hafnium iron tin germanide (HfFe5Sn2Ge2) in Cm, monoclinic, (100) plane strained biaxially by +3%, remaining dimensions unchanged by PBE => magnetization M 0.90 μB per atom